Computed values

| compound | case | functional | remark | result |
|---|---|---|---|---|
| Si–N bond rupture upon H₃PO₄ attack on the silicon nitride model compound Si(NH₂)₃-NH₂ in aqueous media | 2 additional explicit water molecules, 1 M etchant, associative pathway, not the lowest path found | r2SCAN-D4/SMD//B3LYP-D4 | this method missed its lab check; ωB97M-V's Si-N barriers are far below those from measured etch rates | Gibbs free energy barrier at 25 °C (largest rise from the reactants or any preceding minimum) 54.2 kJ/mol |
| B–O scission by H₃PO₄(aq) + H₃O⁺(aq) in borosilicate glass modeled as the BF₂–OSi(OH)₃ cluster | 3 additional explicit water molecules, 1 M preassociated etchant, associative pathway | ωB97M-V/C-PCM//B3LYP-D4 | this method missed its lab check | Gibbs free energy barrier at 25 °C (largest rise from the reactants or any preceding minimum) 47.4 kJ/mol; log10(k_Eyring/s⁻¹) per bond at 25 °C with 1 mol/L pre-associated etchant 4.5 |
| the aqueous oxidation of the Si-Si bond of Si(SiH3)(OH)2-SiH3 (a cluster model of silicon) by HO2⁻ | no further explicit waters, etchant at 1 mol/L, an alternative to the lowest path found, multistep oxidation | LC-ωPBE-D3(BJ)/SMD//B3LYP-D4 | this method missed its lab check; with so few waters the barrier may be far off | Gibbs free energy barrier at 25 °C (largest rise from the reactants or any preceding minimum) 60.5 kJ/mol |
| the aqueous oxidation of the Si-C bond of Si(OH)F2-CH3 (a cluster model of a low-k organosilicate) by HO2⁻ | 3 further explicit waters, etchant at 1 mol/L, multistep oxidation | ωB97M-V/C-PCM//B3LYP-D4 | this method missed its lab check; probably too high, as this functional overestimates saddles with a long O-O bond | Gibbs free energy barrier at 25 °C (largest rise from the reactants or any preceding minimum) 117.8 kJ/mol; common logarithm of the transition-state theory (TST) rate per bond per second in 1 molar etchant at 25 °C -7.8 |
| the aqueous cleavage of the Si-N bond of Si(CH2SiH3)(OH)2-NHSiH3 (a cluster model of SiCN) by water (helped by NH3) | 3 further explicit waters, etchant at 1 mol/L, associative path | ωB97M-V/C-PCM//B3LYP-D4 | this method missed its lab check; ωB97M-V's Si-N barriers are far below those from measured etch rates | Gibbs free energy barrier at 25 °C (largest rise from the reactants or any preceding minimum) 78.1 kJ/mol; common logarithm of the transition-state theory (TST) rate per bond per second in 1 molar etchant at 25 °C -0.9 |
| H₂O₂ oxidation of the Si-Si bond in SiF₃-SiF₃, a cluster model of silicon, in water | 3 additional explicit waters, etchant concentration 1 mol L⁻¹, via a stepwise oxidation mechanism, not the lowest route located | r2SCAN-D4/SMD//B3LYP-D4 | this method missed its lab check | Gibbs free energy barrier at 25 °C (largest rise from the reactants or any preceding minimum) 7.4 kJ/mol |
| the aqueous cleavage of the Ta-O bond of TaO(OH)2-OTaO(OH)2 (a cluster model of Ta2O5) by H3PO4 | no further explicit waters, etchant at 1 mol/L, a path on which the metal first binds the new group | PBE0-D3(BJ)/SMD//B3LYP-D4 | this method missed its lab check; the metal has fewer neighbors than in many solids, so may react far more easily than its film; the metal may hold too few waters; ωB97M-V's barriers on metals are below measured ones; forms with a further bridge, which can be much lower, were left out | Gibbs free energy barrier at 25 °C (largest rise from the reactants or any preceding minimum) 61.5 kJ/mol; common logarithm of the transition-state theory (TST) rate per bond per second in 1 molar etchant at 25 °C 2.0 |
| the aqueous cleavage of the Si-O bond of Si(OH)F2-OH by H3PO4 with H3O⁺ | 3 further explicit waters, etchant at 1 mol/L, its parts already together, associative path | r2SCAN-D4/SMD//B3LYP-D4 | this method missed its lab check | Gibbs free energy barrier at 25 °C (largest rise from the reactants or any preceding minimum) 44.2 kJ/mol; log10(k_Eyring/s⁻¹) per bond at 25 °C with 1 mol/L pre-associated etchant 5.0 |
| aqueous cleavage of the Si-O bond of Si(OH)2-O in the ring Si(OH)2O(Si(OH)2O) (a cluster model of strained SiO2) by H3PO4 | 3 additional explicit water molecules, 1 M etchant, associative pathway, not the lowest path found | LC-ωPBE-D3(BJ)/SMD//B3LYP-D4 | this method missed its lab check; a structure keeps a stray imaginary mode | Gibbs free energy barrier at 25 °C (largest rise from the reactants or any preceding minimum) 22.1 kJ/mol |
| the aqueous cleavage of the Si-O bond of Si(OSiH3)(OH)2-OH (a cluster model of SiO2) by H3PO4 with H3O⁺ | 3 further explicit waters, etchant at 1 mol/L, its parts already together, an alternative to the lowest path found, associative path | r2SCAN-D4/SMD//B3LYP-D4 | this method missed its lab check | Gibbs free energy barrier at 25 °C (largest rise from the reactants or any preceding minimum) 65.6 kJ/mol |
| the aqueous cleavage of the Si-N bond of SiF3-NHCH3 (a cluster model of SiCN) by OH⁻ | 3 further explicit waters, etchant at 1 mol/L, an alternative to the lowest path found, associative path | LC-ωPBE-D3(BJ)/SMD//B3LYP-D4 | this method missed its lab check; ωB97M-V's Si-N barriers are far below those from measured etch rates | Gibbs free energy barrier at 25 °C (largest rise from the reactants or any preceding minimum) 46.9 kJ/mol |
| the aqueous cleavage of the Si-C bond of Si(OH)3-CH2F (a cluster model of a low-k film, as made or after a plasma) by HF | 3 further explicit waters, etchant at 1 mol/L, an alternative to the lowest path found, associative path | DLPNO-CCSD(T)/CBS//B3LYP-D4 plus ωB97M-V/SMD solvation | this method missed its lab check | Gibbs free energy barrier at 25 °C (largest rise from the reactants or any preceding minimum) 159.6 kJ/mol |
| aqueous-phase rupture of the Si–O linkage by HF in tin silicate modeled as the cluster Si(OH)₃-OSn(OH)₃ | associative pathway, 3 additional explicit waters, etchant concentration 1 mol/L | ωB97M-V/SMD//B3LYP-D4 | this method missed its lab check; the metal has fewer neighbors than in many solids, so may react far more easily than its film; the metal may hold too few waters; forms with a further bridge, which can be much lower, were left out | Gibbs free energy barrier at 25 °C (largest rise from the reactants or any preceding minimum) 46.3 kJ/mol; common logarithm of the transition-state theory (TST) rate per bond per second in 1 molar etchant at 25 °C 4.7 |
| aqueous cleavage of the Zn-O bond of Zn(OH)(H2O)2-OIn(OH)2(H2O) (a cluster model of an oxide of In, Ga, Zn or Sn, such as IGZO or ITO) by acid hydrolysis with H3O⁺ | hydrolysis in 1 M etchant with 3 extra explicit solvent waters | r2SCAN-D4/SMD//B3LYP-D4 | this method missed its lab check; the metal has fewer neighbors than in many solids, so may react far more easily than its film; the metal may hold too few waters; ωB97M-V's barriers on metals are below measured ones; forms with a further bridge, which can be much lower, were left out | Gibbs free energy barrier at 25 °C (largest rise from the reactants or any preceding minimum) 22.0 kJ/mol; common logarithm of the transition-state theory (TST) rate per bond per second in 1 molar etchant at 25 °C 8.9 |
| aqueous cleavage of the Zn-O bond of Zn(OH)(H2O)2-OZn(OH)(H2O)2 (a cluster model of an oxide of In, Ga, Zn or Sn, such as IGZO or ITO) by acetic acid | 3 additional explicit waters, etchant concentration 1 mol L⁻¹, via initial coordination of the entering ligand to the metal, not the lowest route located | ωB97M-V/SMD//B3LYP-D4 | this method missed its lab check; the metal has fewer neighbors than in many solids, so may react far more easily than its film; the metal may hold too few waters; ωB97M-V's barriers on metals are below measured ones; forms with a further bridge, which can be much lower, were left out | Gibbs free energy barrier at 25 °C (largest rise from the reactants or any preceding minimum) 38.5 kJ/mol |
| oxidation of the Si–Ge bond in the SiGe cluster model SiH₂F-GeH₃ by HO₂⁻ in water | 3 additional explicit waters, etchant concentration 1 mol L⁻¹, via a stepwise oxidation mechanism, not the lowest route located | DLPNO-CCSD(T)/CBS//B3LYP-D4 plus ωB97M-V/SMD solvation | this method missed its lab check; rough, as a constrained structure stands in for a saddle; ωB97M-V's barriers for Ge and SiGe are far above those from measured etch rates | Gibbs free energy barrier at 25 °C (largest rise from the reactants or any preceding minimum) 31.8 kJ/mol |
| hydrolytic cleavage of the indium–arsenic bond of the InAs model compound In(OH)₂(H₂O)-AsH₂ by H₃O⁺ in aqueous acid | hydrolysis in 1 M etchant with 3 extra explicit solvent waters | ωB97M-V/C-PCM//B3LYP-D4 | this method missed its lab check; the metal has fewer neighbors than in many solids, so may react far more easily than its film; the metal may hold too few waters; ωB97M-V's barriers on metals are below measured ones | Gibbs free energy barrier at 25 °C (largest rise from the reactants or any preceding minimum) 110.4 kJ/mol; common logarithm of the transition-state theory (TST) rate per bond per second in 1 molar etchant at 25 °C -6.5 |
| aqueous-phase H₂SO₅ oxidation of the Si(SiH₃)₂F-SiH₃ cluster model of Si at its Si-Si bond | 3 additional explicit waters, 1 M preassociated etchant, alternative (not the lowest) path, one-step oxidation | ωB97M-V/C-PCM//B3LYP-D4 | this method missed its lab check | Gibbs free energy barrier at 25 °C (largest rise from the reactants or any preceding minimum) 129.9 kJ/mol |
| oxidation of the Ge–Si bond in the SiGe cluster model GeH₂(SiH₃)-SiH₃ by H₂O₂ in aqueous solution | concerted (one-step) oxidation with 1 M etchant and no further explicit water molecules | r2SCAN-D4/SMD//B3LYP-D4 | this method missed its lab check; another saddle is lower in this method; ωB97M-V's barriers for Ge and SiGe are far above those from measured etch rates | Gibbs free energy barrier at 25 °C (largest rise from the reactants or any preceding minimum) 156.2 kJ/mol; common logarithm of the transition-state theory (TST) rate per bond per second in 1 molar etchant at 25 °C -14.6 |
| Si–O bond cleavage in SiF₃-OSi(OH)₃ (a cluster model of SiO₂) by H₃PO₄ in aqueous solution | 2 additional explicit water molecules, 1 M etchant, associative pathway, not the lowest path found | r2SCAN-D4/SMD//B3LYP-D4 | this method missed its lab check | Gibbs free energy barrier at 25 °C (largest rise from the reactants or any preceding minimum) 54.5 kJ/mol |
| W–O bond cleavage in WO₂(OH)-OWO₂OH (a cluster model of WO₃) by H₃PO₄ in aqueous solution | no further explicit waters, etchant at 1 mol/L, an alternative to the lowest path found, a path on which the metal first binds the new group | ωB97M-V/SMD//B3LYP-D4 | this method missed its lab check; the metal has fewer neighbors than in many solids, so may react far more easily than its film; the metal may hold too few waters; ωB97M-V's barriers on metals are below measured ones; forms with a further bridge, which can be much lower, were left out | Gibbs free energy barrier at 25 °C (largest rise from the reactants or any preceding minimum) 34.2 kJ/mol |
| aqueous TaO(OH)₂-OTaO(OH)₂ + HF₂⁻ reaction (Ta–O cleavage, Ta₂O₅ cluster model) | 4 additional explicit waters, etchant concentration 1 mol/L, via initial coordination of the entering group to the metal | LC-ωPBE-D3(BJ)/SMD//B3LYP-D4 | this method missed its lab check; the metal has fewer neighbors than in many solids, so may react far more easily than its film; the metal may hold too few waters; ωB97M-V's barriers on metals are below measured ones; forms with a further bridge, which can be much lower, were left out | Gibbs free energy barrier at 25 °C (largest rise from the reactants or any preceding minimum) 58.1 kJ/mol; common logarithm of the transition-state theory (TST) rate per bond per second in 1 molar etchant at 25 °C 2.6 |
| aqueous oxidation of the Si-H bond of Si-H at a corner of a ten-atom cage cut from silicon and capped with H, as on a (111) face (a cluster model of silicon) by H2SO5 | 3 additional explicit water molecules, 1 M preassociated etchant, single-step oxidation | LC-ωPBE-D3(BJ)/SMD//B3LYP-D4 | this method missed its lab check; B3LYP-D4 and ωB97M-V disagree, so the saddle may be misplaced | Gibbs free energy barrier at 25 °C (largest rise from the reactants or any preceding minimum) 150.5 kJ/mol; log10(k_Eyring/s⁻¹) per bond at 25 °C with 1 mol/L pre-associated etchant -13.6 |
| oxidation of the Si–Ge bond in the SiGe cluster model SiH₂(GeH₃)-GeH₃ by Cl₂ in aqueous solution | extra explicit H2O: 3, etchant: 1 mol/L, mechanism: one-step oxidation | ωB97M-V/SMD//B3LYP-D4 | this method missed its lab check; ωB97M-V's barriers for Ge and SiGe are far above those from measured etch rates | Gibbs free energy barrier at 25 °C (largest rise from the reactants or any preceding minimum) 106.9 kJ/mol; common logarithm of the transition-state theory (TST) rate per bond per second in 1 molar etchant at 25 °C -5.9; log k2 (Eyring, per bond, k2 in M⁻¹ s⁻¹, 25 °C, infinite dilution) -5.9 |